## Na₂O₇S₂ [P-1, #2]
r²SCAN results
ΔHf: -1.75 eV atom⁻¹
observed: formation enthalpy = -1925.1 kJ/mol, or -1.8138 eV/atom (298 K)